| Compound | Symmetry | System | Method | Result |
|---|---|---|---|---|
| β-trisilicon tetranitride | P63/m | Y_Si, charge state 0, total spin 1/2, point group approx. Cs | r2SCAN on HSE06 geometries | net unpaired spin on all nitrogen atoms combined 1.01 electrons; net unpaired spin on all silicon atoms combined 0.00 electrons; net unpaired spin on all yttrium atoms combined -0.01 electrons |
| sinoite (disilicon dinitride oxide) | - | v_Si-v_N complex, charge state 0, total spin 1/2, approximate point group C1 | DFT-HSE06 | net unpaired spin on all nitrogen atoms combined 0.90 electrons; net unpaired spin on all oxygen atoms combined 0.09 electrons; net unpaired spin on all silicon atoms combined 0.01 electrons |
| α-quartz silicon dioxide | P3221 | P_Si-N_O complex, charge state +1, total spin 1/2, approximate point group C1 | DD-PBE0 on HSE06 geometries | net unpaired spin on all nitrogen atoms combined 0.88 electrons; net unpaired spin on all oxygen atoms combined 0.11 electrons; net unpaired spin on all phosphorus atoms combined 0.01 electrons; net unpaired spin on all silicon atoms combined 0.00 electrons |